First-principles data

| compound | space group | case | method | remark | result |
|---|---|---|---|---|---|
| near-interfacial V_O in an amorphous ZrO2/Al2O3 bilayer, both layers amorphous | - | 0.1 Å into the amorphous Al2O3 from interface 1, at a site bonded to 2 Al + 1 Zr | r2SCAN meta-GGA | one site in one model; the glass itself may hold the carrier; includes a wider rearrangement of the stack; not converged with the cell's size; a lower structure may be missing; the same calculation in HSE06 missed its lab check | Fermi level above the amorphous ZrO2 VBM at which charge states +2 and 0 have equal formation energy 3.32 eV |
| amorphous Ga-Zn-O with Ga:Zn = 1:2 | - | O atom (bonded to 2 Ga and 2 Zn; 3.10 Å from the defect) at interstitial H (charge -1; as H on metal; nearest metals Zn at 1.6 Å, Zn at 2.0 Å, Zn at 2.4 Å, Ga at 2.5 Å and Ga at 2.9 Å) | r2SCAN meta-GGA | not checked against measurements; a learned potential made the glass; usually not the lowest form at this charge; includes a lasting rearrangement of the glass; without the cell's charged background, about 0.2 eV higher per unit of positive charge; with the core hole its sign may differ | initial-state ΔBE(O 1s) vs. the O mean in the defect-free film 0.16 eV; initial-state oxygen 1s core-electron binding energy minus that of the same atom without the defect 0.04 eV |
| SiH(CH3)3 adsorbed on Mo(110) precovered with 5.3 I per nm² | - | 1.12 nm² cell | rev-vdW-DF2 | - | Bader net charge Q_ads -0.03 e; ΔWF on adsorption 0.14 eV; upper end of the adsorbate's harmonic vibrational spectrum 3013 1/cm |
| rutile GeO2 | P42/mnm | Al on Ge's site next to Si on Ge's site, charge 0, spin 1/2, about Cs symmetry, nucleus: Al with 6 O at 1.84 to 2.01 Å, part of the defect, 2.01 Å from the atom with the most spin | r²SCAN on HSE06 geometries | - | ²⁷Al quadrupolar coupling constant -4.12 MHz; spin-up minus spin-down electron count in the atom's Voronoi cell -0.006 electrons |
| alpha-alumina | R-3c | iridium-on-aluminum substitution (Ir_Al), charge +2, spin 1, about C1 symmetry, nucleus: O with 1 Ir at 1.87 Å and 3 Al at 1.92 to 2.12 Å, 1.87 Å from the atom with the most spin | r²SCAN on HSE06 geometries | - | nuclear quadrupole coupling constant of ¹⁷O -3.64 MHz; spin-up minus spin-down electron count in the atom's Voronoi cell 0.255 electrons |
| GaN (gallium nitride) | - | rhodium-on-gallium substitution (Rh_Ga), charge +1, spin 1/2, about C1 symmetry, nucleus: Ga with 4 N at 1.94 to 1.99 Å, 3.24 Å from the atom with the most spin | DD-PBE0 on HSE06 geometries | - | e²qQ/h for ⁶⁹Ga 12.4 MHz; spin-up minus spin-down electron count in the atom's Voronoi cell 0.004 electrons |
| hydroxylated α-cristobalite SiO2(101) (single silanols, 4.9 OH/nm²) | - | surface O atom (bonded to Si, and to Ru of the adsorbate; 0.3 Å below the adsorbate-free surface's top heavy atom) beside the adsorbed product of the step O-Ru(C5H5)* + H2O + H2O → O-Ru(OH)* + CpH + H2O (earlier: RuCp2 binds at O-H and loses Cp as CpH), coverage 0.61 per nm² | r²SCAN ΔSCF on r²SCAN+rVV10 geometries | its lab check passed, but had no case like this; the product may have lower forms | O 1s core-level binding energy (CLBE, from the surface's pre-adsorption vacuum level, aligned to one measured peak) 536.40 eV; ΔBE(O 1s) vs. the substrate peak -1.57 eV; initial-state O 1s chemical shift referenced to the substrate signal -0.83 eV; core-hole screening contribution to the O 1s BE shift relative to the substrate signal -0.74 eV |
| amorphous Ga-Zn-O with Ga:Zn = 2:1 | - | H on metal at interstitial H (charge -1) | LAK on r²SCAN geometries | such values missed their lab check, which had only other elements; a learned potential made the glass; some sites include a lasting rearrangement of the glass; most sites probably have a lower form | avg. absolute ²H QCC (C_Q, 32 sites) 0.072 MHz; smallest ²H NMR quadrupolar coupling magnitude C_Q in a set of 32 sites 0.044 MHz; maximum magnitude of the ²H quadrupolar coupling constant C_Q over 32 sites 0.092 MHz; SD (1σ) of abs(C_Q) for ²H over 32 sites 0.013 MHz; mean abs(C_Q) of ²H over 10 sites coordinated by 1 Ga 0.078 MHz; mean abs(C_Q) of ²H over 5 sites coordinated by 2 Ga 0.078 MHz |
| amorphous In-Ga oxide (In:Ga = 1:5) | - | O atom (bonded to 3 Ga; 2.92 Å from the defect) at an O vacancy holding one H (charge +1; as H on metal; the missing O was bonded to 1 In and 2 Ga; nearest metals Ga at 1.7 Å, In at 2.2 Å, Ga at 2.8 Å, Ga at 3.0 Å and Ga at 3.3 Å) | HSE06 on r²SCAN geometries | such values missed their lab check; a learned potential made the glass; includes a lasting rearrangement of the glass | ¹⁷O QCC (C_Q) 5.01 MHz |
| baddeleyite-type hafnium oxide | - | magnesium-tantalum pair (Mg_Hf–Ta_Hf), charge -2, spin 1/2, about C1 symmetry | DD-PBE0 on HSE06 geometries | - | combined contribution of all hafnium atoms to the net spin magnetisation 0.08 electrons; combined contribution of all magnesium atoms to the net spin magnetisation 0.00 electrons; combined contribution of all oxygen atoms to the net spin magnetisation 0.25 electrons; combined contribution of all tantalum atoms to the net spin magnetisation 0.66 electrons |
| cubic Au (gold) | Fm-3m | Mn on Au's site at the 1/2⟨110⟩ edge dislocation, Burgers vector 1/2⟨110⟩, line along ⟨112⟩, glide plane (111), one defect per 10.0 Å of line | RPBE on PBEsol geometries | the same calculation in r2SCAN missed its lab check in other metals; only the best place tried, as it's hardly bound or is repelled | dislocation binding energy Eb (Eb > 0 means attraction) 0.03 eV |
| 4H-silicon carbide | - | complex of an arsenic-on-silicon substitution and a vanadium-on-silicon substitution, 4H polytype, charge 0, spin 1, on the hexagonal site of Si and the quasi-cubic site of Si, about Cs symmetry, nucleus: Si with 4 C at 1.84 to 1.90 Å, 3.1 Å from the atom with the most spin, mean of 2 alike | PBEsol on HSE06 geometries | the isotropic part lacks core polarization | ²⁹Si isotropic hyperfine coupling constant -18.4 MHz; anisotropic part b of the silicon-29 hyperfine interaction (where A∥ = a + 2b) -0.98 MHz |
| the reaction BH3* → BH2* + H* on Rh(111) precovered with 2.5 Me-amd per nm² | - | 1.57 nm² cell, Me-amd: N,N'-dimethylacetamidinate | harmonic transition-state theory on RPBE//rev-vdW-DF2 | any barrier to entering the layer is left out | decadic logarithm of the reactive sticking coefficient at 300 °C in the absence of blocking by the layer 0.0 |
| Cu | Fm-3m | solute Pd on the (111) surface, unreconstructed, with the B step (close-packed, with a triangular microfacet), on the vicinal (332) surface with terraces 11.7 Å wide, one Pd per 7.6 Å of step, with Pd as an adatom on the terrace, in an hcp hollow | DFT (PBEsol) | - | height relative to the unrelaxed terrace 1.86 angstrom; minimum Pd-Cu distance 2.43 angstrom |
| a single Co adatom on Zr(0001) | - | - | transition-state theory on r²SCAN+rVV10 with PBEsol's prefactor | this method missed its lab check on barriers; the adatom is metastable, as it's lower once it enters or rearranges the surface; functionals disagree on its spin; the slab's magnetism may be an artefact | single-path hopping rate in the most favorable direction at 25 °C 8.6e+09 s⁻¹; single-path hopping rate in the most favorable direction at 100 °C 2.9e+10 s⁻¹; single-path hopping rate in the most favorable direction at 250 °C 1.2e+11 s⁻¹ |
| the reaction CH2CH(CH2)O* → CH2CH(CH)O* + H* on Ir(100) | - | - | harmonic transition-state theory on r²SCAN+rVV10//rev-vdW-DF2 | the same calculation in rev-vdW-DF2 missed its lab check on barriers | base-10 logarithm of the forward reaction rate constant in s⁻¹ at 200 °C 7.7; base-10 logarithm of the forward reaction rate constant in s⁻¹ at 300 °C 8.7; base-10 logarithm of the forward reaction rate constant in s⁻¹ at 400 °C 9.4; 300 °C reverse rate constant per site at unit coverages, log10(k/s⁻¹) 6.1 |
| amorphous In-Ga-Zn oxide (In:Ga:Zn = 3:2:1) | - | O atom (bonded to 2 In and 1 Ga; 3.20 Å from the defect) at an O vacancy (charge +2; the missing O was bonded to 4 In; nearest metals In at 2.3 Å, In at 2.4 Å, In at 2.6 Å, In at 2.7 Å and Ga at 3.3 Å) | LAK on r²SCAN geometries | such values missed their lab check; a learned potential made the glass; the structure isn't a minimum in HSE06 | ¹⁷O QCC (C_Q) 5.21 MHz |
| aqueous Zr–N bond cleavage by H2O2 (O–O bond intact) in the ZrF3-NHZr(OH)3 cluster model of an oxidized zirconium nitride surface | - | 3 further explicit waters, etchant at 1 mol/L, a path on which the metal first binds the new group | ωB97M-V/C-PCM//B3LYP-D4 | this method missed its lab check; the change with temperature is unreliable; the metal has fewer neighbors than in many solids, so may react far more easily than its film; the metal may hold too few waters; ωB97M-V's barriers on metals are below measured ones; forms with a further bridge, which can be much lower, were left out | log10(k_Eyring/s⁻¹) per bond at 80 °C with 1 mol/L etchant 1.5 |
| glassy SnO2 | - | reaction Sn-O + NH3 → Sn-NH2 + H-O of one molecule with one Sn-O bond, at one 2.07 Å bond picked as typical, with the attacked Sn bonded to 5 O, and the leaving O to 3 Sn at angles of 113° and 128° to the bond, at the transition state | r²SCAN+rVV10 | a learned potential made the glass; other bonds change too; the attacked bond doesn't fully break | imaginary wavenumber ν̃‡ with the spectator glass atoms fixed 259 1/cm; Sn(attacked)–O(leaving) distance 2.03 angstrom; Sn–N distance (attacked atom to the molecule's N) 2.77 angstrom; distance between the attacking molecule's nitrogen and the transferring hydrogen 1.56 angstrom; distance d(O–H) between the leaving and transferred atoms 1.04 angstrom |
| cubic Ge (germanium) | Fd-3m | Se on Ge's site at the perfect screw dislocation, Burgers vector 1/2⟨110⟩, line along ⟨110⟩, core structure: glide set, reconstructed with a double period, one defect per 16.1 Å of line | HSE06 on r²SCAN geometries | not checked against measurements; an electronic state is unsure | thermodynamically stable defect charge state at the core, EF at 48% of the band gap above the VBM 0.00 e; equilibrium charge state q in the bulk for EF = E_VBM + 48% of Eg 1 e; bulk defect level (+2/+1) above Ev 0.35 eV; bulk defect level (+1/0) above Ev 0.64 eV |
| vacancy on the Ga site near the interface of Al2O3 and In0.5Ga0.5As (110) | - | 5.0 Å into the In0.5Ga0.5As from interface 1, the upper (110) face of In0.5Ga0.5As against Al2O3, at a site bonded to 4 As | HISS | one site in one model; includes a wider rearrangement of the stack; not converged with the cell's size; the same calculation in HSE06 missed its lab check | U_eff (q = -2) 0.36 eV |
| O-deficient site (V_O) with added N close to the a-HfO2/a-Al2O3 interface | - | 0.1 Å into the amorphous Al2O3 from interface 1 | HSE06 hybrid DFT | one site in one model; its depth differs with its charge | total spin magnetization in charge state +2 1 μB; nearest-neighbour distance of the N atom (N–O), q = +2 1.344 angstrom; net atomic charge on the N atom from IAO population analysis, charge state +2 -0.32 e; maximum Hirshfeld spin moment on a single atom (N), charge state +2 0.62 μB |
| decomposition of surface-bound (CH3)3CNH2 to surface-bound CH3C(CH2)(CH3)NH2 and H on Ru(0001) with 9.8 coadsorbed O atoms per nm² | - | 1.02 nm² cell | r²SCAN+rVV10//rev-vdW-DF2 | the same calculation in rev-vdW-DF2 missed its lab check on clean surfaces' barriers | activation energy from the adsorbed reactant 0.79 eV; change in apparent activation energy relative to the clean surface, both measured from the gas phase -0.07 eV |
| lone F ad-atom on Ag(100) | - | - | transition-state theory on PBEsol with r²SCAN+rVV10's prefactor | the same calculation in r2SCAN+rVV10 missed its lab check on barriers; only a scale, as the barrier is under 3 kT | single-path hopping rate in the most favorable direction at 250 °C 9.6e+10 s⁻¹; single-path hopping rate in the most favorable direction at 400 °C 1.8e+11 s⁻¹ |
| AlSb (aluminum antimonide) | - | tantalum-on-aluminum substitution (Ta_Al), neutral, 2 unpaired electrons | PBEsol (partly with r²SCAN force constants) + T-matrix and Boltzmann transport | the same calculation in r2SCAN missed its lab check; leaves out scattering by the defect's spin or reorientation | lattice contribution to the thermal conductivity at room temperature with 1 × 10¹⁷ defects per cm³ 40.6 W/m·K; lattice thermal conductivity at room temperature for a defect concentration of 1 × 10¹⁸ cm⁻³ 39.2 W/m·K; lattice thermal conductivity κl (300 K, 1e19 defects/cm³) 32.0 W/m·K; κph (T = 300 K, N_def = 1 × 10²⁰ cm⁻³) 17.4 W/m·K; 300 K lattice thermal conductivity at a defect density of 1E21 cm-3 6.40 W/m·K |
| amorphous In-Zn-O with In:Zn = 1:1 | - | In atom (bonded to 5 O and 1 H; to 6 O without the defect; 2.25 Å from the defect) at an O vacancy with one H 3.4 Å away (charge -1; as H on metal; the missing O was bonded to 3 In and 1 Zn; the metals nearest to the vacant site are Zn at 1.6 Å, In at 1.9 Å, In at 1.9 Å, In at 2.8 Å and In at 3.4 Å) | LAK on r²SCAN geometries | such values missed their lab check, which had only other elements; a learned potential made the glass; it may ionize in a larger cell; metals trap two of the electrons, and in HSE06 such forms are almost never as stable as charge +1 | C_Q(¹¹⁵In) -170 MHz |
| glassy La2Si2O7 | - | reaction La-O + CH3OH → La-OCH3 + H-O of one molecule with one La-O bond, at one 2.74 Å bond picked as typical, with the attacked La bonded to 7 O, and the leaving O to 4 La at angles of 94°, 105° and 133° to the bond | transition-state theory on r²SCAN+rVV10 | not checked against measurements; a learned potential made the glass; other bonds change too; no tunnelling or back reaction | log10(A/s⁻¹) at 25 °C (ZPE term included in A) 12.8; log10(A/s⁻¹) at 400 °C (ZPE term included in A) 13.1; log10(A/s⁻¹) at 900 °C (ZPE term included in A) 13.2 |
| reaction CoCp2(g) + 2 SiH3CH3(g) → CoSi2(s) + 6 C2H2(g) + 5 H2(g) | - | - | r²SCAN+rVV10//rev-vdW-DF2 | this method missed its lab check, putting depositions too far uphill | electronic energy change of the reaction, ΔE 13.52 eV; reaction free energy ΔG(T = 200 °C, pi = 1 bar for each gas) 7.28 eV; reaction free energy ΔG(T = 300 °C, pi = 1 bar for each gas) 6.17 eV; reaction free energy ΔG(T = 400 °C, pi = 1 bar for each gas) 5.05 eV |
| the aqueous cleavage of the Si-H bond of Si(SiH3)2(OH)-H (a cluster model of silicon) by OH⁻ with N(CH3)4⁺ | - | 3 further explicit waters, etchant at 1 mol/L, its parts already together, associative path | LC-ωPBE-D3(BJ)/SMD//B3LYP-D4 | this method missed its lab check; no saddle was found, so a constrained structure stands in for it | ΔG of TS2 vs. separated reactants (Si–H cleavage, 25 °C) 45.1 kJ mol⁻¹ |
| an O vacancy with 2 La in place of 2 Hf beside it near the interface of orthorhombic HfO2(100) on amorphous SiO2 | - | 0.3 Å into the orthorhombic HfO2 from interface 1 | r2SCAN meta-GGA | one site in one model; not checked against measurements | passivation reaction energy (negative if exothermic) exchanging atoms with double hcp La and hcp Hf (Fermi level at mid-gap of orthorhombic HfO2) 0.52 eV |
| amorphous Ta2O5 with 4.7 × 10¹⁴ OH groups/cm² | - | reaction O-TaCl4* + H2O → O-TaCl3(OH)* + HCl (co-reactant's ligand exchange; following O-H* + TaCl5 → O-TaCl4* + HCl; the grafted Ta is bonded to one O of the surface; one surface proton has also moved), 1.27 nm² cell | transition-state theory on HSE06-D3(BJ)//r²SCAN+rVV10 | r2SCAN+rVV10 missed its lab check on barriers; one patch of a glass that a learned potential made; the barrier may be largely the molecule's release from another site; the products lie above the transition state; the reference surface relaxed to a lower form | base-10 logarithm of the forward reaction rate (s⁻¹ per vacant site) for the gaseous reactant at 1 Torr and 200 °C 0.8; base-10 logarithm of the forward reaction rate (s⁻¹ per vacant site) for the gaseous reactant at 1 Torr and 300 °C 1.0; base-10 logarithm of the forward reaction rate (s⁻¹ per vacant site) for the gaseous reactant at 1 Torr and 400 °C 1.1; log_10 k(100 °C) for barrier crossing by the adsorbed reactant (k in s⁻¹) -0.1; log_10 k(200 °C) for barrier crossing by the adsorbed reactant (k in s⁻¹) 2.5; log_10 k(300 °C) for barrier crossing by the adsorbed reactant (k in s⁻¹) 4.1 |
| C-type yttrium oxide | - | oxygen–yttrium divacancy (V_O–V_Y), charge 0, spin 1/2, on the Y site with 6 O at a mean 2.28 Å, about C1 symmetry, nucleus: Y with 6 O at 2.21 to 2.36 Å, 2.34 Å from the atom with the most spin | r²SCAN on HSE06 geometries | this charge is never the stable one | spin-up minus spin-down electron count in the atom's Voronoi cell -0.009 electrons |